Simulation summary

- monoclinic HfO2 in P21/c, S on O's site next to interstitial Cu, charge +1, on the O site with 3 Hf at 2.04 to 2.14 Å, atom: Cu with 4 O at 1.99 to 2.56 Å, 1 S at 2.20 Å and 3 Hf at 2.60 to 2.78 Å, part of the defect: PBEsol ΔSCF on r2SCAN geometries (remark: such values missed their lab check, which had only other elements) core-level Cu 2p binding-energy shift (relative to Cu on Hf's site at charge -3) 3.17 eV